Computed values

Task: estimate the SCAN result for VFeCoGa (space group F-43m, no. 216) (+1.6% equibiaxial strain in (001)) (remark: doubtful).
Answer: calculated bandgap 0.0 eV

Task: estimate the HSE06 result for Nb5Ta (space group C2/m, no. 12).
Answer: calculated bandgap 0.0 eV

Q: What does PBEsol give for α-KHF2?
A: The calculated bandgap is 7.1 eV.

Q: What does LDA give for Ga3Sn (space group Pm-3m, no. 221)?
A: The calculated bandgap is 0.0 eV.

Q: What does vdW-DF3-opt1 give for ScNi4In (space group Cmmm, no. 65)?
A: The calculated bandgap is 0.0 eV.

Task: estimate the HSE06 result for Zn2GeO4 (space group Cmmm, no. 65).
Answer: calculated bandgap 2.9 eV
In experiments on Zn2GeO4 (R-3), the band gap is 4.68 eV.

Q: What does r2SCAN+D3(BJ) give for Ba2LaNbO6 (space group C2/m, no. 12)?
A: The calculated bandgap is 3.6 eV.

Task: estimate the rev-vdW-DF2 result for Sr3BaS4 (space group Pm-3m, no. 221).
Answer: calculated bandgap 2.5 eV

Task: estimate the PBEsol result for NbRh2Hg (space group I4/mmm, no. 139) (+2% biaxial strain in (001), no Poisson relaxation).
Answer: calculated bandgap 0.0 eV

Q: What does r2SCAN give for ZrTiSi2O8 (space group I-4m2, no. 119)?
A: The calculated bandgap is 2.9 eV.

Task: estimate the LDA result for ScAgHfS4 (space group Imma, no. 74).
Answer: calculated bandgap 0.5 eV

Task: estimate the DSH result for ScBrI2 (space group C2/m) (at 3 GPa).
Answer: calculated bandgap 2.8 eV